{"compound": "wurtzite polymorph of Al0.83Sc0.17N with 2.08 vacancies per 100 cation sites charge-balanced by 2.08 vacancies per 100 N sites", "system": "zero stress, single Al39Sc8N47 SQS, homogeneous polarization switching via the nonpolar h-BN-like phase", "method": "HSE06 on r2SCAN+rVV10 geometries", "remark": "not checked against measurements", "barrier height for polarization switching [meV per formula unit]": 116.4}
{"compound": "w-Al0.67Sc0.33N with 6.25% Hf and 2.08% compensating vacancies on the cation sublattice", "system": "fully relaxed, one Al28Sc16Hf3N48 SQS, lowest unconstrained polarization switching pathway found for 48 f.u.", "method": "HSE06 on r2SCAN+rVV10 geometries", "remark": "not checked against measurements", "barrier height for polarization switching [meV per formula unit]": 45.0}
{"compound": "GaN (wurtzite), Y content 4.17% of cation sites", "system": "zero stress, single Ga46Y2N48 SQS, homogeneous polarization switching via the nonpolar h-BN-like phase", "method": "r2SCAN+rVV10", "remark": "not checked against measurements", "barrier height for polarization switching [meV per formula unit]": 454.6, "energy of the switched state referenced to the as-built state, dopants staying on the same sites [meV per formula unit]": 0.0}
{"compound": "polar orthorhombic (Pca21) Hf0.5Zr0.5O2 with Sc on 3.12% of the cation sites and Ta on 3.12% of the cation sites", "system": "stress-free, one quasi-random Hf15Zr15ScTaO64 cell, uniform polarization reversal with the polar and spacer layers swapping roles", "method": "DFT-LDA", "remark": "not checked against measurements; another path to the same state is lower", "barrier height for polarization switching [meV per formula unit]": 137.3}